Calculations on gaseous Hf(MeCp)(NMe2)2 (name: bis(dimethylamido)(methylcyclopentadienyl)hafnium) with binary-encounter-Bethe (BEB) theory on Hartree-Fock orbitals with an ωB97M-V threshold (remark: not checked against measurements; Hartree-Fock's electronic state may differ from DFT's) yield a total electron-impact ionization cross section at 50 eV of 32.2 Å², a total electron-impact ionization cross section at 70 eV of 33.9 Å², a total electron-impact ionization cross section at 100 eV of 32.9 Å², a total electron-impact ionization cross section at 200 eV of 26.0 Å², a total electron-impact ionization cross section at 500 eV of 15.2 Å² and a total electron-impact ionization cross section at 1000 eV of 9.20 Å².

With binary-encounter-Bethe (BEB) theory on Hartree-Fock orbitals with an ωB97M-V threshold, we obtain for gaseous V(NEtMe) (name: (ethylmethylamido)vanadium) (remark: not checked against measurements; Hartree-Fock's electronic state may differ from DFT's) a total electron-impact ionization cross section at 50 eV of 14.1 Å², a total electron-impact ionization cross section at 70 eV of 14.7 Å², a total electron-impact ionization cross section at 100 eV of 14.2 Å², a total electron-impact ionization cross section at 200 eV of 11.3 Å², a total electron-impact ionization cross section at 500 eV of 6.71 Å² and a total electron-impact ionization cross section at 1000 eV of 4.09 Å².

Calculations on gaseous Ni(CO)3(OH2) (name: aquatricarbonylnickel) with binary-encounter-Bethe (BEB) theory on Hartree-Fock orbitals with an ωB97M-V threshold (remark: not checked against measurements; its ionization threshold is unsure; Hartree-Fock's electronic state may differ from DFT's) yield a total electron-impact ionization cross section at 50 eV of 10.8 Å², a total electron-impact ionization cross section at 70 eV of 12.4 Å², a total electron-impact ionization cross section at 100 eV of 13.2 Å², a total electron-impact ionization cross section at 200 eV of 12.0 Å², a total electron-impact ionization cross section at 500 eV of 7.99 Å² and a total electron-impact ionization cross section at 1000 eV of 5.13 Å².

With binary-encounter-Bethe (BEB) theory on Hartree-Fock orbitals with an ωB97M-V threshold, we obtain for gaseous ZrBr2 (name: zirconium dibromide) (remark: not checked against measurements; its ionization threshold is unsure; Hartree-Fock's electronic state may differ from DFT's) a total electron-impact ionization cross section at 50 eV of 12.8 Å², a total electron-impact ionization cross section at 70 eV of 12.8 Å², a total electron-impact ionization cross section at 100 eV of 12.0 Å², a total electron-impact ionization cross section at 200 eV of 8.97 Å², a total electron-impact ionization cross section at 500 eV of 5.05 Å² and a total electron-impact ionization cross section at 1000 eV of 3.01 Å².

With binary-encounter-Bethe (BEB) theory on Hartree-Fock orbitals with an ωB97M-V threshold, we obtain for gaseous Ru(EtCp)Et (name: ethyl(ethylcyclopentadienyl)ruthenium) (remark: not checked against measurements; Hartree-Fock's electronic state may differ from DFT's) a total electron-impact ionization cross section at 50 eV of 26.4 Å², a total electron-impact ionization cross section at 70 eV of 27.8 Å², a total electron-impact ionization cross section at 100 eV of 27.1 Å², a total electron-impact ionization cross section at 200 eV of 21.5 Å², a total electron-impact ionization cross section at 500 eV of 12.7 Å² and a total electron-impact ionization cross section at 1000 eV of 7.68 Å².

With binary-encounter-Bethe (BEB) theory on Hartree-Fock orbitals with an ωB97M-V threshold, we obtain for gaseous Ir(Me-amd) (name: (N,N'-dimethylacetamidinato)iridium) (remark: not checked against measurements; Hartree-Fock's electronic state may differ from DFT's) a total electron-impact ionization cross section at 50 eV of 21.9 Å², a total electron-impact ionization cross section at 70 eV of 22.9 Å², a total electron-impact ionization cross section at 100 eV of 22.1 Å², a total electron-impact ionization cross section at 200 eV of 17.5 Å², a total electron-impact ionization cross section at 500 eV of 10.3 Å² and a total electron-impact ionization cross section at 1000 eV of 6.26 Å².

Calculations on gaseous LuI2 (name: lutetium diiodide) with binary-encounter-Bethe (BEB) theory on Hartree-Fock orbitals with an ωB97M-V threshold (remark: not checked against measurements; Hartree-Fock's electronic state may differ from DFT's) yield a total electron-impact ionization cross section at 50 eV of 14.8 Å², a total electron-impact ionization cross section at 70 eV of 14.6 Å², a total electron-impact ionization cross section at 100 eV of 13.4 Å², a total electron-impact ionization cross section at 200 eV of 10.1 Å², a total electron-impact ionization cross section at 500 eV of 5.89 Å² and a total electron-impact ionization cross section at 1000 eV of 3.68 Å².

With binary-encounter-Bethe (BEB) theory on Hartree-Fock orbitals with an ωB97M-V threshold, we obtain for gaseous Ru(dmbd) (name: (2,3-dimethylbutadiene)ruthenium) (remark: not checked against measurements; Hartree-Fock's electronic state may differ from DFT's) a total electron-impact ionization cross section at 50 eV of 23.3 Å², a total electron-impact ionization cross section at 70 eV of 24.2 Å², a total electron-impact ionization cross section at 100 eV of 23.2 Å², a total electron-impact ionization cross section at 200 eV of 18.2 Å², a total electron-impact ionization cross section at 500 eV of 10.6 Å² and a total electron-impact ionization cross section at 1000 eV of 6.43 Å².

With binary-encounter-Bethe (BEB) theory on Hartree-Fock orbitals with an ωB97M-V threshold, we obtain for gaseous SiMe3(Me-amd) (name: (N,N'-dimethylacetamidinato)trimethylsilane) (remark: not checked against measurements) a total electron-impact ionization cross section at 50 eV of 24.4 Å², a total electron-impact ionization cross section at 70 eV of 25.9 Å², a total electron-impact ionization cross section at 100 eV of 25.3 Å², a total electron-impact ionization cross section at 200 eV of 20.0 Å², a total electron-impact ionization cross section at 500 eV of 11.7 Å² and a total electron-impact ionization cross section at 1000 eV of 7.08 Å².